Calculated properties

## Mg₃Pd₄Al₂ (P3̄m1, #164), V_Mg⁰ (8-fold site), 36-atom supercell, elemental reference states
GGA-PBEsol results
defect formation enthalpy ΔH_f: 2.04 eV

## ordered Sn₀.₄Ge₀.₂Si₀.₄ (C2/m, #12), Sb_Ge, substitution level 1/6
HSE results
remark: doubtful: it includes the strain energy of another functional's geometry
substitutional energy: 0.88 eV